Calculated properties

1. cubic V (No. 223): DFT-PBEsol density of electronic states g(E) within roughly 0.2 eV on either side of the Fermi level 1.370 states/eV per atom, G_Hill 34.61 GPa, Young's modulus (Voigt–Reuss–Hill average) 98.07 GPa, elastic modulus C11 240.7 GPa, elastic modulus C12 174.3 GPa, elastic modulus C44 35.59 GPa [experiment: V (A2, Im-3m): shear modulus 46.7 GPa; V (Im-3m): Young's modulus 130 GPa (293 K)]
2. Cu3Ga (Fm-3m): DFT (LDA) density of electronic states g(E) within roughly 0.2 eV on either side of the Fermi level 0.254 states/eV per atom, Fermi velocity averaged over the Fermi surface 12.15 10⁵ m/s
3. tetragonal Pt4Cu3Sn (No. 139): DFT (LDA) density of electronic states g(E) within roughly 0.2 eV on either side of the Fermi level 0.340 states/eV per atom
4. RuOCl2 (Immm), at 6 GPa: HSE06+D3(BJ) density of electronic states g(E) within roughly 0.2 eV on either side of the Fermi level 0.185 states/eV per atom, Fermi velocity averaged over the Fermi surface 9.379 10⁵ m/s
5. trigonal Ru3Ni2Cu (No. 156): DFT-PBEsol density of electronic states g(E) within roughly 0.2 eV on either side of the Fermi level 1.052 states/eV per atom
6. cubic TiFeSi2 (No. 225): DFT-r2SCAN density of electronic states g(E) within roughly 0.2 eV on either side of the Fermi level 0.624 states/eV per atom, Fermi velocity averaged over the Fermi surface 3.776 10⁵ m/s, spin polarization around the Fermi energy 7.17 %, highest spin magnetic moment among all atomic sites 1.368 μ_B
7. tetragonal LaCoAl6 (No. 123), on the lattice of LaCoGa6: DFT-r2SCAN density of electronic states g(E) within roughly 0.2 eV on either side of the Fermi level 0.387 states/eV per atom, G_Hill 59.19 GPa, Young's modulus (Voigt–Reuss–Hill average) 149.4 GPa, elastic modulus C11 187.0 GPa, elastic modulus C12 45.12 GPa, elastic modulus C13 68.76 GPa
8. IrCu5 (R32): DFT-PBEsol density of electronic states g(E) within roughly 0.2 eV on either side of the Fermi level 0.483 states/eV per atom
9. trigonal Nb4W2Mo3 (No. 164): WC density of electronic states g(E) within roughly 0.2 eV on either side of the Fermi level 0.574 states/eV per atom
10. monoclinic TiZn2Al5 (No. 12), +2% biaxial strain in the (010) plane: DFT-r2SCAN density of electronic states g(E) within roughly 0.2 eV on either side of the Fermi level 0.312 states/eV per atom, strain energy 7.412 meV/atom, mean biaxial stress (tension positive) 3.538 GPa
11. tetragonal CdSn4S2Te3 (No. 139), on the lattice of PbSn4S2Te3: r²SCAN+SOC density of electronic states g(E) within roughly 0.2 eV on either side of the Fermi level 0.213 states/eV per atom
12. hexagonal ZrRuSi (No. 189): HISS+SOC density of electronic states g(E) within roughly 0.2 eV on either side of the Fermi level 0.312 states/eV per atom